First-principles data

PBE gives cubic AsB in F-43m a mean electron effective mass of 0.30 m_e.